TaOF3 in Cmcm was studied in DFT (PBE), where its net moment equals 0.00 μB/atom. cubic sodium boride NaB6 in Pm-3m was studied in DFT (PBE), where its density equals 2.02 g/cm³, its energy above competing phases equals 35 meV/atom, its cohesive energy equals 5.53 eV/atom and its states at Fermi level equals 0.17 per eV per atom. Experiment gives NaB6 (phase not stated) a density of 2.12 g/cm³ (300 K, pycnometric).